Cu3MoTi4 [P4/mmm] by LDA (remark: doubtful: it includes the strain energy of another functional's geometry) => formation energy -0.1 eV per atom
KNaLiAg3P2 [R3m] by vdW-DF-cx => formation energy -0.3 eV per atom
Sc5Ag4Sn [P4/mmm] by PBEsol => formation energy -0.4 eV per atom
Ag5CuLa4 [Amm2] by PET-MAD-S 1.6 (machine-learned potential) => formation energy -0.3 eV per atom